According to r²SCAN-D4//ωB97X-D3(BJ), gas-phase BH⁺ production via e⁻ + BH(PH3) → BH⁺ + PH3 + 2e⁻ (remark: not checked against measurements) has a thermochemical threshold energy at 0 K of 10.97 eV.

At the LAK + Landauer transport level, the asymmetric 21.8° grain boundary (1 -5 3)/(1 -17 5) (Σ21) in fcc Rh (remark: the same calculation in r2SCAN missed its lab check) shows a specific resistance of 0.327 fΩ m², a mean electron reflection probability (incident from the (1 -5 3) grain) of 43.4 %, a mean electron reflection probability (incident from the (1 -17 5) grain) of 43.9 % and a Landauer conductance per area of 1.334 ×10¹⁵ S/m².

According to DFT (r2SCAN), a threefold-coordinated Ga atom with one dangling bond and three N neighbours, near the interface between Si3N4 and the polar faces of Al0.25Ga0.75N (Al0.25Ga0.75N side of interface 1 with Si3N4 (Al0.25Ga0.75N(0001), metal polarity), distance 0.6 Å) (remark: one site in one model; a metastable level in HSE06; the defect moves or rebonds away from this site; the same calculation in HSE06 failed its lab check on Si and SiC) has a transition level above valence band of Al0.25Ga0.75N (0/-1) of 1.83 eV.

According to DFT (r2SCAN), B-doped Σ7 (21-30)[0001] symmetric tilt grain boundary of hcp Ru (1 solute atom per 0.61 nm²) (remark: not checked against measurements; the host has moments that may be an artifact) has a free-surface segregation energy from an interstitial site in bulk Ru (negative if bound) (solute at its most stable site on either fracture surface) of -1.82 eV.

At the r²SCAN-D4//ωB97X-D3(BJ) level, the gas-phase ion-pair formation e⁻ + n-C5H12 → nPr⁺ (rearranged) + C2H5⁻ + e⁻ (parent molecule: pentane) (remark: not checked against measurements) shows a thermochemical threshold energy at 0 K of 10.99 eV.

According to PBEsol ΔSCF on r²SCAN+rVV10 geometries, a Cl atom (bonded to Al of the surface; Cl-surface Al 2.09 Å) of the adsorbed product of the step MoO2Cl* → MoO2* + Cl* (earlier: MoO2Cl2 dissociates at its bond to Cl) on bare Al(111) (coverage 0.91 per nm²) (remark: not checked against measurements; the product may have lower forms) has a core-level Cl 2p3/2 binding-energy shift (relative to Cl bonded to Mo in gaseous MoO2Cl2, after adding the adsorbate-free surface's work function) of -3.22 eV.

At the hybrid DFT (HSE06) level, manganese on the gallium site in InGaZnO4 (P2/m, no. 10) (Ga and Zn ordered in rows, charge +1, spin 3/2, about Cs symmetry, nucleus: Zn with 4 O at 1.96 to 2.04 Å, 3.36 Å from the atom with the most spin, mean of 2 alike) (remark: the isotropic part lacks core polarization) shows a principal ⁶⁷Zn hyperfine value (smallest in size) of 2.50 MHz, a principal ⁶⁷Zn hyperfine value (middle in size) of 2.77 MHz and a principal ⁶⁷Zn hyperfine value (largest in size) of 3.34 MHz.

At the transition-state theory on r²SCAN-D4//PBE0-D3(BJ) level, the gas-phase reaction Ge(OiPr)4 → Ge(OH)(OiPr)3 + propene (remark: not checked against measurements) shows a log10 of the high-pressure rate constant in s⁻¹ (200 °C) of -10.7, a log10 of the high-pressure rate constant in s⁻¹ (300 °C) of -6.3 and a log10 of the high-pressure rate constant in s⁻¹ (400 °C) of -3.2.

At the DFT (r2SCAN) level, Al on Si's site next to interstitial F in 4H-SiC (P63mc) (4H polytype, charge 0, Cs symmetry, atom: the defect's F, with 1 C and 1 Al as neighbours) shows an on-site force constant (stiffest axis, with all other atoms held) of 43.5 eV/Å², an on-site force constant (middle axis, with all other atoms held) of 4.90 eV/Å² and an on-site force constant (softest axis, with all other atoms held) of 1.43 eV/Å².

According to ωB97X-D3(BJ), gaseous TiCl(NH3) (name: amminechlorotitanium) (remark: a ground state's spin is unsure) has a zero-point energy of 1.043 eV, a lowest harmonic wavenumber of 58 cm-1 and a highest harmonic wavenumber of 3578 cm-1.

According to optB88-vdW//r²SCAN+rVV10, the reaction benzotriazole → C6H4N3* + H* (by C-H scission) on bare Mo(110) (1.12 nm² cell) (remark: not checked against measurements) has a reaction energy (from the separated reactants to the adsorbed products) of -3.59 eV.

According to ωB97M-V/SMD//B3LYP-D4 with no outer waters, the solute C3H6O3 in liquid H2O (singlet, protonated at alcohol O and carboxyl O; ligand, in any protonation state: L-lactate) has an intrinsic atomic orbital charge on the most negative donor atom of -0.63 e and an intrinsic atomic orbital charge on the most positive H of 0.423 e.

At the RPBE//r²SCAN+rVV10 level, the reaction H* + H* → H2(g) (recombinative desorption) at neighbouring atoms of two dimers in one row (Ge-H and Ge-H) on otherwise clean Si(001)-(2×1) with all first-layer atoms being Ge (A = 2.36 nm² per surface cell) (remark: not checked against measurements; a state with two lone dangling bonds may have a lower, spin-polarized form) shows a reaction energy (to the separated products) of 0.31 eV, a reaction energy (to the adsorbed products, before desorption) of 0.34 eV and a desorption energy of the gaseous product of -0.03 eV.

According to TASK, a Si dangling bond (backed by three C) with B in place of the Si near the interface of SiO2 on the polar faces of 4H-SiC (0.8 Å into the 4H-SiC from interface 1, the Si face, (0001), of 4H-SiC against SiO2) (remark: one site in one model; one charge is only metastable; the same calculation in HSE06 missed its lab check) has a transition level above valence band of 4H-SiC (0/-1) of 3.05 eV and a transition level above valence band of 4H-SiC (-1/-2) of 3.50 eV.

According to ωB97M-V/SMD//B3LYP-D4, aqueous-phase Si-C bond scission by acidic hydrolysis (H3O⁺) in the Si(OH)3-C(SiH3)3 cluster model of SiC or SiCO (explicit solvation by 3 further H2O, 1 mol dm⁻³ etchant, by an associative mechanism) (remark: this method missed its lab check; a structure keeps a stray imaginary mode; probably too high, as the hydronium must stay beside the bond) has a Gibbs energy of the intermediate relative to the separated reactants (adduct, 25 °C) of 88.6 kJ/mol.

According to DFT (r2SCAN), substitutional Ir on the Hf site in amorphous Hf41Si11N48 (sample mean, one value per site) (remark: a learned potential made the glass) has a Bader charge of Ir of -0.66 e, a Bader volume of Ir of 21.9 Å³, a magnetic moment of Ir of 0.0 μB and a distance from Ir to its nearest atom of 2.13 Å.

At the HSE06-D3(BJ)//r²SCAN+rVV10 level, the reaction MoO2Cl2 → MoO2Cl* + Cl* at a full inhibitor layer of acetylacetone (enol) (bound by Hacac + OH* → C5H7O2* + H2O; 3.3 per nm²) on amorphous HfO2 surface bearing 6.7 OH groups per nm² (A = 1.19 nm² per cell) (remark: not checked against measurements; from a constrained structure, not a true saddle; one patch of a glass that a learned potential made; the top may be a constrained point on the way into the layer) shows a transition-state energy (relative to the separated reactants) of 0.09 eV and a shift of the transition-state energy by the inhibitor (inhibited less uninhibited surface, each at its best site) of 1.93 eV.

At the rev-vdW-DF2 level, Se-substitutional Ge in freestanding ML 2H-WSe2 (remark: such values missed their lab check) shows a transition level above valence band (+1/0) of -0.14 eV, a transition level below conduction band (+1/0) of 1.73 eV, a transition level relative to the vacuum level (+1/0) of -5.45 eV, a transition level above valence band (0/-1) of 0.76 eV, a transition level below conduction band (0/-1) of 0.84 eV and a transition level relative to the vacuum level (0/-1) of -4.55 eV.

At the HSE06+rVV10 on r²SCAN+rVV10 geometries level, one Hf atom on free-standing monolayer 1T-ZrS2 with one S vacancy in the upper face (remark: the same calculation in r2SCAN+rVV10 missed its lab check; may not be converged) shows an energy relative to the free atom (at the transition state for passing through) of -3.80 eV and an energy relative to an adatom on the pristine sheet (at the transition state for passing through) of 1.59 eV.

At the rev-vdW-DF2//PBE0-D3(BJ) level, the gas-phase reaction Al(dmap)(CH3)2 → Al(CH3N(CH3)CH2CH(CH2)O)(CH3) + CH4 (dmap: 1-dimethylamino-2-propoxide) (remark: the same calculation in ωB97M-V missed its lab check on main-group barriers) shows an activation enthalpy at 298 K (one step) of 252.5 kJ/mol.

At the transition-state theory on r²SCAN+rVV10 level, the reaction O-H* + GaMe3 → O-GaMe2* + CH4 (GaMe3 = trimethylgallium) on amorphous SiO2 surface bearing 4.1 OH groups per nm² (10 Pa gas pressure, 1.45 nm² cell) (remark: this method missed its lab check on sticking probabilities; one patch of a glass that a learned potential made; the slab has a lower form) shows a Arrhenius activation energy of the reaction from the adsorbed state (250 °C) of 0.26 eV, a log10 of the prefactor of the reaction from the adsorbed state in s⁻¹ (250 °C) of 12.7, a log10 of the rate constant of the reaction from the adsorbed state in s⁻¹ (250 °C) of 10.2, a log10 of the reverse rate constant in s⁻¹ (250 °C) of -1.6 and a log10 of the reaction probability per collision (250 °C) of -1.1.

At the HSE06 (partly with r²SCAN force constants) + T-matrix and Boltzmann transport level, sodium on the gallium site in cubic GaP (charge -2, defect conc. 1E20 cm-3, w/o free-carrier scattering) (remark: the same calculation in r2SCAN missed its lab check on dopants that give free carriers; the defect's scattering is probably a little low) shows a lattice thermal conductivity at 200 K of 50.5 W/(m K), a lattice thermal conductivity at 400 K of 28.6 W/(m K) and a lattice thermal conductivity at 600 K of 20.6 W/(m K).

At the rev-vdW-DF2 level, a layer of atomic N on the Al-terminated θ-CuAl2(001) surface (θ_N = 5.5 atoms/nm²) (remark: this method missed its lab check on pure metals) shows a mean adsorption energy per N atom (N taken from gaseous NH3 minus 3/2 H2, negative if exothermic) of -0.74 eV.

At the PBEsol ΔSCF on r²SCAN geometries level, a defect pair of germanium on the silicon site and oxygen on the nitrogen site in β-Si3N4 (P63/m, no. 176) (charge -1, on the N site with 3 Si at 1.73 Å, atom: O with 2 Si at 1.63 to 1.64 Å, part of the defect) (remark: such values missed their lab check) shows a core-level O 1s binding-energy shift (relative to O on N's site at charge +1) of -2.83 eV.

At the ωB97M-V//PBE0-D3(BJ) level, gaseous WOCl shows an energy of the broken-symmetry doublet relative to the quartet of 44.9 kJ/mol.

According to RPBE//rev-vdW-DF2, the reaction Ni(CH3N(CH3)CH2CHN(CH3)CH3)Cl2* → NiCl2* + CH3N(CH3)CH2CHN(CH3)CH3* on Ni-terminated δ-Ni2Si(100) (axes b < a < c) (remark: this method puts whole depositions too far uphill) has a reaction energy (each species adsorbed separately) of -0.65 eV.

According to HISS, vacant O site near the boundary between non-crystalline HfO2 and non-crystalline InGaZn4O7 (interface 2, depth 6.6 Å into a-InGaZn4O7, CN(Ga) = 1, CN(In) = 1, CN(Zn) = 2) (remark: one site in one model; shallow levels aren't counted; a lower structure may be missing) has a stable charge with the Fermi level at the VBM of amorphous InGaZn4O7 of 2 e and a stable charge with the Fermi level at the CBM of amorphous InGaZn4O7 of 0.00 e.

At the RPBE ΔSCF on r²SCAN+rVV10 geometries level, a P atom (in HP; bonded to H, and to 4 W of the surface) of reacted PH3 (split into HP (on W) and 2 × H (on W)) on bare W(110) (coverage 0.88 per nm²) (remark: its lab check passed, but had no case like this; other products may be lower) shows a core-level P 2p3/2 binding energy (from the Fermi level, calibrated to one measured line) of 129.27 eV.

According to HSE06 on r²SCAN geometries, a Zn atom (neighbours O at 1.94, 2.00, 2.11, 2.28 and 2.41 Å; nearest metal Ga at 2.93 Å; 4.37 Å from the defect) at an O vacancy (charge +1; the missing O was bonded to 2 Ga and 1 Zn; nearest metals Ga at 1.8 Å, Zn at 2.2 Å, Ga at 2.3 Å, Zn at 3.1 Å and Ga at 3.1 Å) in amorphous 1:3:6 indium-gallium-zinc oxide (remark: not checked against measurements; a learned potential made the glass; it may ionize in a larger cell; the isotropic part lacks core polarization; this form is never the stable one in HSE06) has an isotropic ⁶⁷Zn hyperfine coupling of 16.4 MHz, a principal ⁶⁷Zn hyperfine value (smallest in size) of 16.1 MHz, a principal ⁶⁷Zn hyperfine value (middle in size) of 16.4 MHz and a principal ⁶⁷Zn hyperfine value (largest in size) of 16.7 MHz.

According to DFT (r2SCAN), Lu-doped wurtzite GaN with Lu on 16.7% of cation sites ((0001)-oriented film at -3% biaxial strain, single Ga40Lu8N48 special quasirandom structure, monodomain) (remark: the same calculation in r2SCAN+rVV10 missed its lab check) has a piezoelectric constant d33,f of a clamped film (along its normal) of 1.50 pm/V.

According to DFT-PBEsol, ZrPdGe (Pnma, no. 62) (r2SCAN-optimized geometry with lattice parameters b < a < c) (remark: its Fermi surface is small, so slight doping could change this greatly) has a product ρλ of resistivity and mean free path (constant mean free path, along a) of 186 ×10⁻¹⁶ Ω m², a product ρλ of resistivity and mean free path (constant mean free path, along b) of 118 ×10⁻¹⁶ Ω m², a product ρλ of resistivity and mean free path (constant mean free path, along c) of 195 ×10⁻¹⁶ Ω m² and a product ρλ of resistivity and mean free path (constant mean free path, from the conductivity's mean over directions) of 158 ×10⁻¹⁶ Ω m².

According to HSE06 on r²SCAN geometries, an O atom (neighbours Ga at 1.84 Å (which has 3 O), Ga at 1.87 Å (4 O), Zn at 1.91 Å (4 O); 2.87 Å from the defect) at an O vacancy (charge +1; the missing O was bonded to 2 Ga and 1 Zn; nearest metals Ga at 1.7 Å, Ga at 1.8 Å, Zn at 2.2 Å, Zn at 3.0 Å and Ga at 3.0 Å) in amorphous GaZnO_x (Ga/Zn = 2/1) (remark: not checked against measurements; a learned potential made the glass; this form is never the stable one in HSE06) has an isotropic ¹⁷O hyperfine coupling of -33.0 MHz, a principal ¹⁷O hyperfine value (smallest in size) of -23.2 MHz, a principal ¹⁷O hyperfine value (middle in size) of -23.6 MHz and a principal ¹⁷O hyperfine value (largest in size) of -52.1 MHz.